DFT (PBEsol) gives Au4Ag2Cd3 (C2/m, monoclinic) ((010) biaxial strain, ε = -2.4%) an electronic density of states near the Fermi level (within about 0.2 eV) of 0.297 states/eV per atom and a mean biaxial stress (tension positive) of -3.890 GPa.
DFT (r2SCAN) predicts that LaMnPtGe2 (I-4m2, tetragonal) ((001) biaxial strain, ε = -2%) has a total magnetic moment per atom of 0.0 μB/atom.
DFT-LDA gives Cs2Cd2AsBi (P4mm) an E_f of -0.4 eV/atom.
DFT (r2SCAN) predicts that Pt4GeS5 (R-3m) has an E_f of -0.1 eV/atom.